DFT results

At the r2SCAN molecular dynamics level, one impact of a neutral 50 eV Ar atom on clean Si(100)-p(2×2) with buckled dimers (incident at 55° from the normal, on a line that passes 1.52 Å from Si 0.7 Å below the top and 1.34 Å from Si 1.4 Å below the top, slab at 0 K, depths below the host's highest atom, negative above it) (remark: one trajectory, not a mean) shows an E_kin,slab(t = 290.8 fs) of 8.22 eV and an E_kin,slab(t = 332.8 fs) of 7.15 eV.